Calculated properties

clean Cu(111) surface, reaction Hf(MeCp)2Me(OMe) → C14H19HfO* + H* (by C-H scission; Hf(MeCp)2Me(OMe) = methoxo(methyl)bis(methylcyclopentadienyl)hafnium), 1.48 nm² surface unit cell by r2SCAN+rVV10 => d$_{TS}$(C–H) of the bond cleaved in the reaction 1.70 Å, lower bound on the saddle-point imaginary frequency 883 cm-1, zero-point energy difference between the transition state and the separated reactants -0.17 eV
clean Ru(0001) surface, reaction triazole → C2H2N3* + H* (by C-H scission; triazole = 1,2,4-triazole), 1.01 nm² surface unit cell by r2SCAN+rVV10 => d$_{TS}$(C–H) of the bond cleaved in the reaction 1.13 Å, lower bound on the saddle-point imaginary frequency 90 cm-1, zero-point energy difference between the transition state and the separated reactants -0.03 eV